Simulation summary

When α-Ga2O3 (R-3c) is calculated with DD-RSH-CAM, the calculated largest spacing between adjacent energy levels near the Fermi level is 6.126 eV and the calculated highest occupied to lowest unoccupied eigenvalue gap is 6.126 eV. In the lab, it shows a band gap of 5.1 eV (α, corundum).
When a neutral zinc vacancy (site 2 of 3) in magnesium zinc telluride Mg2Zn5Te7 (Imm2) (28-atom cell) is calculated with hybrid DFT (HSE06) (remark: doubtful: the moment doesn't fit the electron count, so bands are partly filled on this k-mesh), the calculated largest spacing between adjacent energy levels near the Fermi level is 1.789 eV, the calculated highest occupied to lowest unoccupied eigenvalue gap is 0.000 eV, the total spin moment per cell is 1.751 Bohr magnetons and the largest on-site spin moment is 0.379 Bohr magnetons.
We ran HSE06@PBE on the cadmium mercury sulfide Cd2HgS3 (P3m1) and found that its calculated largest spacing between adjacent energy levels near the Fermi level is 1.286 eV and its calculated highest occupied to lowest unoccupied eigenvalue gap is 1.286 eV.
When ordered MgPbSe1.5Te0.5 (P1) is calculated with DD-RSH-CAM, the calculated largest spacing between adjacent energy levels near the Fermi level is 1.540 eV and the calculated highest occupied to lowest unoccupied eigenvalue gap is 1.540 eV.